{"formula": "trigonal ordered HfS1.2Te0.8", "sg": "P3m1", "case": "phosphorus at the sulfur position (P_S) (site 2 of 6), 1-in-18 replacement", "xc": "rev-vdW-DF2", "remark": "doubtful: the average over energy may be far from the value at the Fermi level itself, and can even change the other way", "density of states within about 0.4 eV of the Fermi level [states/eV per atom]": 0.274}
{"formula": "rhombohedral Y8CN3", "sg": "R-3m", "case": "tantalum at the yttrium position (Ta_Y) (next to 3 N), 1-in-32 replacement", "xc": "r2SCAN+SOC", "density of states within about 0.4 eV of the Fermi level [states/eV per atom]": 0.685}